Measurements on CdTe (sphalerite, F-43m) find a Debye temperature of 164 K (0 K). Measurements on CdTe (zincblende, F-43m) find a Poisson's ratio of 0.41, a longitudinal speed of sound of 3.4 km/s (300 K) and a transverse speed of sound of 1.7 km/s (300 K). According to DFT (r2SCAN), wurtzite CdTe has an elastic tensor component C$_{33}$ of 70.39 GPa, an elastic tensor component C$_{44}$ of 11.41 GPa, a ν (Hill average) of 0.348, a longitudinal acoustic velocity (polycrystalline average) of 3.216 km s⁻¹, a transverse sound velocity v$_{t}$ of the polycrystalline aggregate of 1.551 km s⁻¹ and a Debye temperature Θ$_{D}$ from the average sound velocity of 158.3 K.
At the DFT-PBEsol level, LuOBr (space group P4/nmm) shows an elastic tensor component C$_{33}$ of 13.16 GPa and an elastic tensor component C$_{44}$ of 8.20 GPa.
According to DFT-PBEsol, WZ InP has an elastic tensor component C$_{33}$ of 130.5 GPa and an elastic tensor component C$_{44}$ of 26.34 GPa.
At the PBE+D3(BJ) level, TaNbW2Se8 (space group P-6m2) shows an elastic tensor component C$_{33}$ of 71.48 GPa, an elastic tensor component C$_{44}$ of 16.29 GPa and a ν (Hill average) of 0.233.
According to DFT (r2SCAN), MgCd2SeTe2 (space group P3m1) has an elastic tensor component C$_{33}$ of 70.86 GPa, an elastic tensor component C$_{44}$ of 12.81 GPa, a ν (Hill average) of 0.347, a longitudinal acoustic velocity (polycrystalline average) of 3.533 km s⁻¹, a transverse sound velocity v$_{t}$ of the polycrystalline aggregate of 1.710 km s⁻¹ and a Debye temperature Θ$_{D}$ from the average sound velocity of 179.5 K.
At the DFT-PBE level, Al$_{4}$PBi$_{2}$Sb (space group #156) shows an elastic tensor component C$_{33}$ of 102.6 GPa, an elastic tensor component C$_{44}$ of 21.41 GPa, a ν (Hill average) of 0.276, a longitudinal acoustic velocity (polycrystalline average) of 4.099 km s⁻¹, a transverse sound velocity v$_{t}$ of the polycrystalline aggregate of 2.280 km s⁻¹ and a Debye temperature Θ$_{D}$ from the average sound velocity of 246.0 K.
At the revPBE+D3(BJ) level, ZnSiN2 (space group P3m1) shows an elastic tensor component C$_{33}$ of 410.0 GPa, an elastic tensor component C$_{44}$ of 59.97 GPa, a ν (Hill average) of 0.291, a longitudinal acoustic velocity (polycrystalline average) of 7.784 km s⁻¹, a transverse sound velocity v$_{t}$ of the polycrystalline aggregate of 4.226 km s⁻¹ and a Debye temperature Θ$_{D}$ from the average sound velocity of 643.5 K.
At the DFT (LDA) level, Al2AsP (space group P3m1) shows an elastic tensor component C$_{33}$ of 164.9 GPa, an elastic tensor component C$_{44}$ of 34.00 GPa, a ν (Hill average) of 0.281, a H$_{V}$ (empirical estimate) of 6.369 GPa, a longitudinal acoustic velocity (polycrystalline average) of 6.661 km s⁻¹ and a transverse sound velocity v$_{t}$ of the polycrystalline aggregate of 3.678 km s⁻¹.
At the PBE+D3(BJ) level, ReSeTe (space group #186) shows an elastic tensor component C$_{33}$ of 67.55 GPa, an elastic tensor component C$_{44}$ of 26.58 GPa and a ν (Hill average) of 0.226.
At the DFT-PBE level, Cd$_{3}$Be$_{3}$SSe$_{5}$ (space group #156) shows an elastic tensor component C$_{33}$ of 136.0 GPa, an elastic tensor component C$_{44}$ of 18.19 GPa, a ν (Hill average) of 0.319, a longitudinal acoustic velocity (polycrystalline average) of 4.208 km s⁻¹, a transverse sound velocity v$_{t}$ of the polycrystalline aggregate of 2.170 km s⁻¹ and a Debye temperature Θ$_{D}$ from the average sound velocity of 255.9 K.
According to rev-vdW-DF2, 1T-SnSe2 (space group P-3m1) has an elastic tensor component C$_{33}$ of 27.96 GPa, an elastic tensor component C$_{44}$ of 9.68 GPa and a ν (Hill average) of 0.263.
According to DFT-PBE, In$_{2}$PSb (space group #156) has an elastic tensor component C$_{33}$ of 93.04 GPa and an elastic tensor component C$_{44}$ of 18.53 GPa.
According to PBE+D3(BJ), HfSSe (space group #156) has an elastic tensor component C$_{33}$ of 44.46 GPa and an elastic tensor component C$_{44}$ of 12.89 GPa.
At the DFT (r2SCAN) level, In$_{2}$GaP$_{2}$As (space group #156) (on the lattice of In2GaP2Sb) shows an elastic tensor component C$_{33}$ of 106.2 GPa, an elastic tensor component C$_{44}$ of 31.57 GPa, a ν (Hill average) of 0.211, a longitudinal acoustic velocity (polycrystalline average) of 4.610 km s⁻¹, a transverse sound velocity v$_{t}$ of the polycrystalline aggregate of 2.790 km s⁻¹ and a Debye temperature Θ$_{D}$ from the average sound velocity of 307.0 K.
According to DFT-PBE, Zn3S2Te (space group P3m1) has an elastic tensor component C$_{33}$ of 112.4 GPa, an elastic tensor component C$_{44}$ of 23.83 GPa, a ν (Hill average) of 0.288, a longitudinal acoustic velocity (polycrystalline average) of 4.505 km s⁻¹, a transverse sound velocity v$_{t}$ of the polycrystalline aggregate of 2.456 km s⁻¹ and a Debye temperature Θ$_{D}$ from the average sound velocity of 286.3 K.
At the rev-vdW-DF2 level, BaAl2Te4 (space group I422) shows an elastic tensor component C$_{33}$ of 64.60 GPa, an elastic tensor component C$_{44}$ of 19.31 GPa, a ν (Hill average) of 0.243, a longitudinal acoustic velocity (polycrystalline average) of 3.221 km s⁻¹, a transverse sound velocity v$_{t}$ of the polycrystalline aggregate of 1.876 km s⁻¹ and a Debye temperature Θ$_{D}$ from the average sound velocity of 188.2 K.